DFT results

WO(PO4) in Pna21 by r2SCAN+U => electron mass parallel to the c-axis 0.37 m₀
AuSe2O5 in C2/c by r2SCAN+rVV10 => electron effective mass at 4° from the normal to the ab plane 1.6 m₀, electron m* at 4° relative to the a axis 3.9 m₀, electron effective mass along b 8.9 m₀
Gd2P3N7 in P-421m by r2SCAN meta-GGA => mn* parallel to the (001) plane 1.6 m₀, electron mass parallel to the c-axis 2.7 m₀
WTaTeSe3 in Pm by r2SCAN+rVV10 => effective mass of electrons at an angle of 7° to the normal of the (100) plane 0.53 m₀, me* at 7° from c 0.87 m₀, electron effective mass along b 1.9 m₀
rubidium plutonium zirconium selenide Rb2Pu2ZrSe6 in C2/m by r2SCAN+rVV10 => electron effective mass along b 2.6 m₀, electron effective mass along [100] 6.0 m₀
C2H2ClN3 in Pca21 by r2SCAN+rVV10 => electron effective mass along [100] 1.7 m₀, electron mass parallel to the c-axis 1.8 m₀, electron effective mass along b 2.1 m₀
Rb5HCl4 in Immm by r2SCAN+rVV10 => electron effective mass along b 0.55 m₀, electron effective mass along [100] 0.56 m₀, electron mass parallel to the c-axis 4.0 m₀
cerium plutonium oxide Ce2PuO6 in P-3m1 by r2SCAN meta-GGA => mn* parallel to the (001) plane 6.3 m₀, electron mass parallel to the c-axis 17 m₀
C13H9CoNO5 in C2/c by r2SCAN+rVV10 => effective electron mass at 33° to the [101] direction 2.6 m₀, effective electron mass at 20° to the [10−1] direction 4.0 m₀, electron effective mass along b 6.8 m₀
hanawaltite (Hg7O3Cl2) by r2SCAN meta-GGA => electron effective mass along b 0.29 m₀, electron effective mass along [100] 0.53 m₀, electron mass parallel to the c-axis 0.89 m₀
ordered In0.25Ga0.75Se in P63mc by r2SCAN+rVV10 => mn* parallel to the (001) plane 0.14 m₀, electron mass parallel to the c-axis 0.15 m₀
InTaTe2O8 in Pca21 by r2SCAN meta-GGA => electron effective mass along [100] 0.78 m₀, electron mass parallel to the c-axis 0.85 m₀, electron effective mass along b 1.1 m₀